At the PET-OMat-S (machine-learned potential) level, Ag substituting for Pt in NbPtSi (space group Pnma) (1 in 8) shows a ΔE_sub of 2.2 eV.